Computed values

tin at the (001) twist boundary (Σ5) of fcc rhodium, 1.38 solute atoms per nm² by RPBE (remark: the same calculation in r2SCAN missed its lab check) => segregation energy from its most stable site in bulk Rh (negative if bound) (most stable site) -0.52 eV